[HSEsol] InAl2P3 (11-20) (P3m1), 8.0 Å film: valence band maximum below the vacuum level = 6.08 eV
[r2SCAN] laurionite-type HPbOBr (100), 10.9 Å film: conduction band minimum below the vacuum level = 3.54 eV